- Se_N-doped cubic BN (F-43m) at 1.56% N-site occupancy (1.3×10^21 cm^-3), neutral dopants arranged periodically, fixed undoped r2SCAN cell, without spin-orbit interaction: TASK on r²SCAN geometries (remark: not checked against measurements) EF − EC 0.468 eV
- Ru (space group Fm-3m), under a constant hydrostatic pressure of 4 GPa, in tension along [111], other stresses relaxed, stress and strain counted from the hydrostatic state: DFT (r2SCAN) H(ε = 1%) − H(ε = 0) in tension 2.5 meV atom⁻¹, H(ε = 2.5%) − H(ε = 0) in tension 15.6 meV atom⁻¹
- amorphous indium zinc oxide with an atomic In:Zn ratio of 2:1, Zn atom (bonded to 4 O; 2.69 Å from the defect) at interstitial H (charge -1; as a hydroxyl; nearest metals Zn at 2.5 Å, In at 2.6 Å, In at 2.6 Å, Zn at 2.7 Å and In at 2.9 Å): LAK on r²SCAN geometries (remark: such values missed their lab check; a learned potential made the glass; it may ionize in a larger cell; metals trap two of the electrons, and in HSE06 such forms are almost never as stable as charge +1; includes a lasting rearrangement of the glass) C_Q(⁶⁷Zn) 23.0 MHz
- amorphous indium gallium oxide with an atomic In:Ga ratio of 2:1, O atom (bonded to 4 In; 3.53 Å from the defect) at an O vacancy holding one H (charge +1; as H on metal; the missing O was bonded to 2 In and 1 Ga; nearest metals Ga at 1.9 Å, In at 2.1 Å, In at 2.7 Å, In at 3.3 Å and In at 3.5 Å): DFT (r2SCAN) (remark: not checked against measurements; a learned potential made the glass; without the cell's charged background, about 0.2 eV higher per unit of positive charge; with the core hole its sign may differ) initial-state oxygen 1s core-electron binding energy minus its mean value in the film without defects -0.01 eV, change in the atom's initial-state O 1s binding energy on introducing the defect 0.03 eV
- SiH2(NEt2)2 adsorbed on fluorinated rutile SnO2(110), with 4.7 terminal F and 4.7 bridging F per nm², coverage 0.58 × 10¹⁴ cm⁻², molecular state: rev-vdW-DF2//r²SCAN+rVV10 (remark: not checked against measurements; its spin isn't that in which it was relaxed; the gap nearly closes, so it's sensitive to the cell and method; depends on the slab's thickness; at best metastable, as a reacted form is lower in r2SCAN+rVV10) adsorption energy (negative if bound) -1.97 eV
- vitreous MgAl2O4, one He atom, at one cell's bottleneck, in a ring of 3 Al, 1 Mg and 4 O atoms, centred 1.68 Å from the nearest atom of the undisturbed glass, closest contact He to Al 1.93 Å, at the transition state: r²SCAN+rVV10 (remark: a learned potential made the glass) highest harmonic vibrational wavenumber of the guest in the rigid glass 830 cm^-1, 2nd highest guest harmonic frequency in the frozen-host approximation 580 cm^-1
- 4H-carborundum, antisite C on the Si sublattice next to vanadium substituting for Si, 4H polytype, charge 0, spin 1/2, on the quasi-cubic site of Si and the quasi-cubic site of Si, about C1 symmetry, nucleus: Si with 4 C at 1.87 to 1.89 Å, 3.15 Å from the atom with the most spin: PBEsol on HSE06 geometries (remark: the isotropic part lacks core polarization) ²⁹Si isotropic hyperfine coupling constant -33.5 MHz, b(²⁹Si) (A∥ = a + 2b) -2.18 MHz
- bare monoclinic-phase HfO2 (-111) substrate, surface O atom (bonded to 2 Hf, and to Ta of the adsorbate; 0.1 Å above the adsorbate-free surface's top heavy atom) beside intact adsorbed Ta(NMe2)5, adsorbate coverage of 0.76 per nm²: r²SCAN ΔSCF on r²SCAN+rVV10 geometries (remark: its lab check passed, but had no case like this; partly dissociated, with a bond stretched by over 18%) O 1s binding energy (referenced to the vacuum level of the adsorbate-free surface, calibrated to one measured line) 535.23 eV, O 1s CLS relative to the substrate component -0.25 eV, initial-state O 1s chemical shift referenced to the substrate signal -0.17 eV, screening component of the substrate-referenced oxygen 1s binding-energy shift -0.08 eV
- amorphous InGaZnO_x (In/Ga/Zn molar ratio 5/1/6), O atom (bonded to 4 Zn at 1.91 to 2.00 Å), defect-free quenched configuration #7: LAK on r²SCAN geometries (remark: such values missed their lab check; a learned potential made the glass) oxygen-17 quadrupolar coupling C_Q -2.00 MHz
- gaseous dmbd, name: 2,3-dimethyl-1,3-butadiene: binary-encounter-Bethe (BEB) theory on G0W0 levels//ωB97X-D3(BJ) (remark: not checked against measurements) incident electron energy at maximum ionization cross section 72 eV
- bare (110) face of GaAs, surface Ga atom (bonded to 2 As, and to F and N of the adsorbate; 0.2 Å below the adsorbate-free surface's top heavy atom) beside reacted NF3 (split into FN (on As and Ga) and 2 × F (on Ga)), adsorbate coverage of 0.74 per nm²: HSE06 ΔSCF on r²SCAN+rVV10 geometries (remark: its lab check passed, but had no case like this; its calibration, in a metal, may not carry over; other products may be lower) Ga 2p3/2 binding energy (referenced to the vacuum level of the adsorbate-free surface, calibrated to one measured line) 1121.79 eV
- amorphous InGaZnO_x (In/Ga/Zn molar ratio 1/3/6), O atom (neighbours Zn at 2.03 Å (which has 4 O), Zn at 2.03 Å (4 O), In at 2.16 Å (6 O), In at 2.16 Å (5 O)), undefected host, quenched structure no. 6, broadening width 1 eV, energies corrected to reproduce the experimental peak in ZnO: r²SCAN with a full core hole (remark: such values missed their lab check; a learned potential made the glass) O K-edge absorption onset at a cross section of 0.25 Mb 531.92 eV, centroid energy of the O K-edge absorption spectrum between 528 and 548 eV 538.12 eV, O K-edge XAS peak position (1st of 3 peaks) 533.4 eV, O K-edge absorption peak energy (2nd of 3 peaks) 537.5 eV, photon energy at the 3rd of 3 O K-edge absorption maxima 544.6 eV